Compound & Space group & System & Method & Remark & Result \\
\hline
ZnInGaO$_{4}$ & R3m, #160 & F$_{\mathrm{i}}$ center, ordered model, charge -1 & DFT (PBEsol) & its small supercell probably lowers the symmetry & distance from F to Ga (the 3 nearest Ga) 1.98 Å; stretching force constant between F and Ga (the 3 nearest Ga) 4.4 eV/Å²; distance from F to O (the 3 nearest O) 2.24 Å; stretching force constant between F and O (the 3 nearest O) 7.7 eV/Å²; distance from F to O (the 4th to 6th nearest O) 2.40 Å; stretching force constant between F and O (the 4th to 6th nearest O) 4.2 eV/Å² \\
GaN & - & F$_{\mathrm{N}}$ center, charge +2 & DFT (r2SCAN) & - & distance from F to Ga (the 3 nearest Ga) 2.20 Å; stretching force constant between F and Ga (the 3 nearest Ga) -0.5 eV/Å²; distance from F to Ga (the 4th nearest Ga) 2.29 Å; stretching force constant between F and Ga (the 4th nearest Ga) -0.9 eV/Å² \\
GaAs & - & F$_{\mathrm{i}}$ center, charge -1 & DFT (PBEsol) & - & distance from F to Ga (the 4 nearest Ga) 2.32 Å; stretching force constant between F and Ga (the 4 nearest Ga) -0.7 eV/Å²; distance from F to As (the 6 nearest As) 2.91 Å; stretching force constant between F and As (the 6 nearest As) 1.5 eV/Å² \\